rocksalt EuO, neutral europium vacancy (VEu), O-rich environment, 32 atoms per supercell / DFT (r2SCAN) (remark: doubtful: it includes the strain energy of another functional's geometry) / defect formation energy: -4.29 eV
ScInN2 in R-3m, neutral Sc vacancy, 32-atom cell, from the pure elements / DFT (r2SCAN) (remark: doubtful) / defect formation energy: 9.81 eV
Mg1 Pb1 Se1 Te1 in R3m, No. 160, neutral magnesium interstitial (Mg_i), 28-atom host supercell, chemical potentials taken from the elemental phases / r2SCAN+rVV10 / defect formation energy: 1.71 eV
Br1 Cl2 Na3 in P-6m2, No. 187, neutral interstitial copper (Cu_i), 24-atom host supercell, chemical potentials taken from the elemental phases / DFT (LDA) (remark: doubtful: it includes the strain energy of another functional's geometry) / defect formation energy: 3.12 eV
Ge1 Ni2 O4 in Fd-3m, No. 227, neutral nickel vacancy (VNi), 28-atom host supercell, chemical potentials taken from the elemental phases / r2SCAN+rVV10 (remark: doubtful: it includes the strain energy of another functional's geometry) / defect formation energy: 3.96 eV
Ba2 O6 Sn1 Zr1 in P4/mmm, No. 123, neutral oxygen vacancy (VO) (next to 2 Sn), 30-atom host supercell, chemical potentials taken from the elemental phases / DFT (PBEsol) / defect formation energy: 4.40 eV
Nb1 P1 in I41md, No. 109, neutral niobium vacancy (VNb), Nb-rich environment, 36 atoms per supercell / SevenNet-0 (machine-learned potential) / defect formation energy: 2.22 eV
Hf1 N5 Ti4 in R-3m, No. 166, neutral nitrogen vacancy (VN) (site 2 of 3), 40-atom host supercell, chemical potentials taken from the elemental phases / PET-MAD-S 1.6 (machine-learned potential) / defect formation energy: 2.73 eV
HfTiC2 in R-3m, neutral N interstitial, 28-atom cell, from the pure elements / DFT (PBEsol) (remark: doubtful: it includes the strain energy of another functional's geometry) / defect formation energy: 2.36 eV
Sc2 Te3 in R-3m, No. 166, neutral scandium vacancy (VSc), Te-rich environment, 35 atoms per supercell / PBE+D3(BJ) / defect formation energy: 1.44 eV
Li1 Se6 Ti3 in P-3m1, No. 164, neutral interstitial nitrogen (N_i), 30-atom host supercell, chemical potentials taken from the elemental phases / r2SCAN+rVV10 (remark: doubtful: it includes the strain energy of another functional's geometry) / defect formation energy: 0.82 eV
willemite-II Si3N4, neutral interstitial oxygen (O_i), N-rich environment, 28 atoms per supercell / DFT (PBE) (remark: doubtful: it includes the strain energy of another functional's geometry) / defect formation energy: 2.41 eV
Bi1 Sb5 Te9 in P1, No. 1, neutral antimony vacancy (VSb) (site 5 of 5), 30-atom host supercell, chemical potentials taken from the elemental phases / MACE-MPA-0 (machine-learned potential) (remark: doubtful: it includes the strain energy of another functional's geometry) / defect formation energy: 0.89 eV
Cl1 Na3 O1 in Pm-3m, No. 221, neutral oxygen vacancy (VO), 40-atom host supercell, chemical potentials taken from the elemental phases / MACE-MPA-0 (machine-learned potential) / defect formation energy: 5.40 eV
MgHf2N3I in P4/mmm, neutral N interstitial, 28-atom cell, from the pure elements / DFT (r2SCAN) / defect formation energy: 1.88 eV
C4 Ti1 Zr3 in Pm-3m, No. 221, neutral titanium vacancy (VTi), 32-atom host supercell, chemical potentials taken from the elemental phases / SevenNet-0 (machine-learned potential) / defect formation energy: 7.29 eV
SnSi5C4Ge2 in P3m1, neutral Sn-on-Si antisite (site 3 of 5), 36-atom cell, from the pure elements / SevenNet-0 (machine-learned potential) / defect formation energy: 1.12 eV
rocksalt AlAs, neutral arsenic vacancy (VAs), Al-rich environment, 54 atoms per supercell / LAK (remark: doubtful) / defect formation energy: 0.40 eV
Cd1 Te2 Zn1 in P3m1, No. 156, neutral cadmium vacancy (VCd), 36-atom host supercell, chemical potentials taken from the elemental phases / DFT (PBEsol) (remark: doubtful: it includes the strain energy of another functional's geometry) / defect formation energy: 2.43 eV
Mg2 O3 Zn1 in C2/m, No. 12, neutral magnesium vacancy (VMg) (site 1 of 3), 36-atom host supercell, chemical potentials taken from the elemental phases / DFT (PBE) / defect formation energy: 7.18 eV
Al4 As5 B1 in Cm, No. 8, neutral aluminum vacancy (VAl) (site 4 of 4), 30-atom host supercell, chemical potentials taken from the elemental phases / DFT (PBE) / defect formation energy: 3.41 eV
AlIn2GaAs2Sb2 in Pmm2, neutral Al-on-In antisite, 32-atom cell, from the pure elements / PET-MAD-S 1.6 (machine-learned potential) / defect formation energy: -0.24 eV
AgCu3Ni2Sn2 in Pm, neutral Sn vacancy (site 2 of 2), 32-atom cell, from the pure elements / PET-OMat-S (machine-learned potential) / defect formation energy: 1.01 eV
FeB-type HfSi in Pnma, No. 62, neutral silicon vacancy (VSi), Hf-rich environment, 32 atoms per supercell / PET-OMat-S (machine-learned potential) / defect formation energy: 0.55 eV